{"formula": "bare ruthenium(0001)", "case": "reaction Hf(NMe2)4 → Hf(NMe2)3* + NMe2* (Hf(NMe2)4 = tetrakis(dimethylamido)hafnium) at a full inhibitor layer of trimethylamine (bound by NMe3 → C3H8N* + ½ H2; 3.2 per nm²), less one molecule per cell,, 10 Pa gas pressure, 1.57 nm² cell", "xc": "transition-state theory on rev-vdW-DF2//r²SCAN+rVV10", "remark": "not checked against measurements; from a constrained structure, not a true saddle; the inhibitors move aside, over an unknown barrier; the product can fall back, so it assumes a further step that takes 1 s; with estimated vibrations", "log10(r_net / s⁻¹) per site at 150 °C, competing reactions neglected": -15.7, "log10(r_net / s⁻¹) per site at 250 °C, competing reactions neglected": -16.5, "log10(r_net / s⁻¹) per site at 350 °C, competing reactions neglected": -17.0}
{"formula": "amorphous Al2O3 with 7.2×10¹⁴ OH/cm²", "case": "reaction O-H* + MoOF4 → O-MoOF3* + HF at a full inhibitor layer of acetic acid (bound by AcOH + OH* → C2H3O2* + H2O; 5.4 per nm²), less one molecule per cell,, 10 Pa gas pressure, 1.11 nm² cell", "xc": "transition-state theory on optB88-vdW//r²SCAN+rVV10", "remark": "not checked against measurements; one patch of a glass that a learned potential made; the reference layer relaxed to a lower form; the slab has a lower form; with estimated vibrations", "log10(r_net / s⁻¹) per site at 250 °C, competing reactions neglected": -6.2, "log10(r_net / s⁻¹) per site at 400 °C, competing reactions neglected": -5.0, "log10(r_net / s⁻¹) per site at 550 °C, competing reactions neglected": -4.2}
{"formula": "bare C54-TiSi2(001)", "case": "reaction MoO2Cl2 → MoO2Cl* + Cl* at a full inhibitor layer of 3-hexyne (bound by hexyne → C6H9* + H*; 2.6 per nm²), less one molecule per cell,, 1.57 nm² cell, gas at 10 Pa", "xc": "transition-state theory on optB88-vdW//r²SCAN+rVV10", "remark": "not checked against measurements; its electronic state is in doubt; the product can fall back, so it assumes a further step that takes 1 s; the slab has a lower form; with estimated vibrations", "log10(r_net / s⁻¹) per site at 250 °C, competing reactions neglected": -9.2, "log10(r_net / s⁻¹) per site at 400 °C, competing reactions neglected": -7.2, "log10(r_net / s⁻¹) per site at 550 °C, competing reactions neglected": -5.9}
{"formula": "amorphous TiO2 with 4.1×10¹⁴ OH/cm²", "case": "reaction [C4H9S]* + TiCl4 → Cl* + [C4H9S]TiCl3 at a full inhibitor layer of butanethiol (bound by BuSH + OH* → C4H9S* + H2O; 2.7 per nm²), less one molecule per cell,, 10 Pa gas pressure, 1.46 nm² cell", "xc": "transition-state theory on optB88-vdW//r²SCAN+rVV10", "remark": "not checked against measurements; in the adsorbed product the ligand only bridges to the surface; no saddle was found; one patch of a glass that a learned potential made; the products lie above the transition state; with estimated vibrations", "log10(r_net / s⁻¹) per site at 150 °C, competing reactions neglected": -2.4, "log10(r_net / s⁻¹) per site at 250 °C, competing reactions neglected": 1.7, "log10(r_net / s⁻¹) per site at 350 °C, competing reactions neglected": 3.3}
{"formula": "(0001) face of beta-Si3N4 with a mixed termination of 6.0 Cl and 6.0 NH per square nanometre", "case": "reaction Mo(CO)6 → Mo(CO)5* + CO, 10 Pa gas pressure, 1.50 nm² cell", "xc": "transition-state theory on ωB97M-V//r²SCAN+rVV10", "remark": "r2SCAN+rVV10 missed its lab check on sticking probabilities", "log10(r_net / s⁻¹) per site at 150 °C, competing reactions neglected": -12.2, "log10(r_net / s⁻¹) per site at 250 °C, competing reactions neglected": -9.8, "log10(r_net / s⁻¹) per site at 350 °C, competing reactions neglected": -8.0, "log10(r_net / s⁻¹) per site at 450 °C, competing reactions neglected": -6.8}
{"formula": "bare W(110)", "case": "reaction MoCl5 → MoCl4* + Cl* at a full inhibitor layer of tris(dimethylamino)(methyl)silane (bound by SiMe(NMe2)3 → SiC5H15N2* + C2H6N*; 1.3 per nm²), less one molecule per cell,, 1.48 nm² cell, gas at 10 Pa", "xc": "transition-state theory on r²SCAN+rVV10", "remark": "not checked against measurements; other bonds change too; the product can fall back, so it assumes a further step that takes 1 s; with estimated vibrations", "log10(r_net / s⁻¹) per site at 250 °C, competing reactions neglected": 3.2, "log10(r_net / s⁻¹) per site at 400 °C, competing reactions neglected": 2.7, "log10(r_net / s⁻¹) per site at 550 °C, competing reactions neglected": 2.4}
{"formula": "TiN (100), bare", "case": "reaction Ru(tmm)(CO)3 → Ru(tmm)(CO)2* + CO* (Ru(tmm)(CO)3 = tricarbonyl(trimethylenemethane)ruthenium) at a full inhibitor layer of pyrrole (bound by pyrrole → C4H4N* + ½ H2; 3.9 per nm²), less one molecule per cell,, 10 Pa gas pressure, 1.78 nm² cell", "xc": "transition-state theory on rev-vdW-DF2//r²SCAN+rVV10", "remark": "not checked against measurements; no saddle was found; the inhibitors move aside, over an unknown barrier; the product can fall back, so it assumes a further step that takes 1 s; the products lie above the transition state; with estimated vibrations", "log10(r_net / s⁻¹) per site at 150 °C, competing reactions neglected": -17.8, "log10(r_net / s⁻¹) per site at 250 °C, competing reactions neglected": -17.0, "log10(r_net / s⁻¹) per site at 350 °C, competing reactions neglected": -16.4}
{"formula": "amorphous SiO2 with 4.1×10¹⁴ OH/cm²", "case": "reaction [CHO2]* + Ru(tmm)(CO)3 → [CHO2]Ru(tmm)(CO)2* + CO (Ru(tmm)(CO)3 = tricarbonyl(trimethylenemethane)ruthenium) at a full inhibitor layer of HCOOH (bound by HCOOH + OH* → CHO2* + H2O; 4.1 per nm²), less one molecule per cell,, 10 Pa gas pressure, 1.45 nm² cell", "xc": "transition-state theory on HSE06-D3(BJ)//r²SCAN+rVV10", "remark": "not checked against measurements; an unconfirmed saddle; one patch of a glass that a learned potential made; the slab has a lower form; with estimated vibrations", "log10(r_net / s⁻¹) per site at 150 °C, competing reactions neglected": -16.2, "log10(r_net / s⁻¹) per site at 250 °C, competing reactions neglected": -13.4, "log10(r_net / s⁻¹) per site at 350 °C, competing reactions neglected": -11.5}
{"formula": "amorphous HfO2 with 6.7×10¹⁴ OH/cm²", "case": "reaction O-H* + Ru(cymene)(chd) → O-Ru(chd)(cymene·H)* (Ru(cymene)(chd) = (1,3-cyclohexadiene)(p-cymene)ruthenium), 10 Pa gas pressure, 1.19 nm² cell", "xc": "transition-state theory on r²SCAN+rVV10", "remark": "this method missed its lab check on sticking probabilities; a lower path may exist; one patch of a glass that a learned potential made; the product can fall back, so it assumes a further step that takes 1 s; with estimated vibrations", "log10(r_net / s⁻¹) per site at 150 °C, competing reactions neglected": -15.6, "log10(r_net / s⁻¹) per site at 250 °C, competing reactions neglected": -14.5, "log10(r_net / s⁻¹) per site at 350 °C, competing reactions neglected": -14.8, "log10(r_net / s⁻¹) per site at 450 °C, competing reactions neglected": -15.0}
{"formula": "bare copper(111)", "case": "reaction Hf(NMe2)4 → C8H23HfN4* + H* (by C-H scission; Hf(NMe2)4 = tetrakis(dimethylamido)hafnium) at a full inhibitor layer of pivalic acid (bound by tBuCOOH → C5H9O2* + ½ H2; 3.4 per nm²), less one molecule per cell,, 10 Pa gas pressure, 1.48 nm² cell", "xc": "transition-state theory on optB88-vdW//r²SCAN+rVV10", "remark": "not checked against measurements; assumes that the H is carried off; no path to this product was searched; the inhibitors move aside, over an unknown barrier; with estimated vibrations", "log10(r_net / s⁻¹) per site at 150 °C, competing reactions neglected": -2.7, "log10(r_net / s⁻¹) per site at 250 °C, competing reactions neglected": -3.2, "log10(r_net / s⁻¹) per site at 350 °C, competing reactions neglected": -3.6}
{"formula": "bare molybdenum(110)", "case": "reaction [O]* + Mo(NtBu)2(NMe2)2 → NMe2* + [O]Mo(NtBu)2(NMe2) (Mo(NtBu)2(NMe2)2 = bis(tert-butylimido)bis(dimethylamido)molybdenum) at a full inhibitor layer of acetic acid (bound by AcOH → C2H3O* + O* + ½ H2; 3.9 per nm²), 10 Pa gas pressure, 1.54 nm² cell", "xc": "transition-state theory on optB88-vdW//r²SCAN+rVV10", "remark": "not checked against measurements; no saddle was found; the products lie above the transition state; with estimated vibrations", "log10(r_net / s⁻¹) per site at 150 °C, competing reactions neglected": -28.1, "log10(r_net / s⁻¹) per site at 250 °C, competing reactions neglected": -22.3, "log10(r_net / s⁻¹) per site at 350 °C, competing reactions neglected": -18.4}
{"formula": "AlN(0001) surface terminated by NH2 on three quarters of the top Al and by NH3 on the remaining quarter", "case": "reaction N-H* + Ru(EtCp)(NC4H4) → N-Ru(EtCp)* + pyrrole (Ru(EtCp)(NC4H4) = (ethylcyclopentadienyl)(pyrrolyl)ruthenium), 10 Pa gas pressure, 1.00 nm² cell", "xc": "transition-state theory on HSE06-D3(BJ)//r²SCAN+rVV10", "remark": "r2SCAN+rVV10 missed its lab check on sticking probabilities; a higher saddle may lie on the way; other bonds change too; the polar slab has an unscreened field", "log10(r_net / s⁻¹) per site at 150 °C, competing reactions neglected": -19.1, "log10(r_net / s⁻¹) per site at 250 °C, competing reactions neglected": -15.5, "log10(r_net / s⁻¹) per site at 350 °C, competing reactions neglected": -13.0, "log10(r_net / s⁻¹) per site at 450 °C, competing reactions neglected": -11.2}
{"formula": "amorphous Ta2O5 with 4.7×10¹⁴ OH/cm²", "case": "reaction SiMe2(NMe2)2 → SiC6H18N2(H)* (in which the surface's O-H bond parts, with what it took from the surface in brackets; SiMe2(NMe2)2 = bis(dimethylamino)dimethylsilane), 10 Pa gas pressure, 1.27 nm² cell", "xc": "transition-state theory on optB88-vdW//r²SCAN+rVV10", "remark": "r2SCAN+rVV10 missed its lab check on sticking probabilities; no saddle was found; one patch of a glass that a learned potential made; the product can fall back, so it assumes a further step that takes 1 s; the slab has a lower form", "log10(r_net / s⁻¹) per site at 150 °C, competing reactions neglected": 4.2, "log10(r_net / s⁻¹) per site at 250 °C, competing reactions neglected": 1.0, "log10(r_net / s⁻¹) per site at 350 °C, competing reactions neglected": -1.5, "log10(r_net / s⁻¹) per site at 450 °C, competing reactions neglected": -3.4}
{"formula": "amorphous WO3 with 4.1 OH/nm² (model of the native oxide on W)", "case": "reaction Hf(NO3)4 → Hf(NO3)3* + NO3*, 10 Pa gas pressure, 1.46 nm² cell", "xc": "transition-state theory on rev-vdW-DF2//r²SCAN+rVV10", "remark": "this method missed its lab check on sticking probabilities; one patch of a glass that a learned potential made; the product can fall back, so it assumes a further step that takes 1 s; the saddle covers only part of the step; with estimated vibrations", "log10(r_net / s⁻¹) per site at 150 °C, competing reactions neglected": -3.2, "log10(r_net / s⁻¹) per site at 250 °C, competing reactions neglected": -5.4, "log10(r_net / s⁻¹) per site at 350 °C, competing reactions neglected": -6.9, "log10(r_net / s⁻¹) per site at 450 °C, competing reactions neglected": -7.9}